First-principles data

Q: What does LAK on r2SCAN geometries give for an O atom (bonded to 1 Ga and 3 Zn; 3.99 Å from the defect) at an O vacancy holding two H (charge 0; as two H on metals; the missing O was bonded to 3 In and 1 Zn; nearest metals In at 1.8 Å, Zn at 2.0 Å, In at 2.2 Å, In at 2.6 Å and Ga at 3.5 Å) in InGaZnO₄ in the amorphous state (remark: such values missed their lab check; a learned potential made the glass; includes a lasting rearrangement of the glass)?
A: The ¹⁷O NMR quadrupolar coupling parameter C_Q is -3.31 MHz.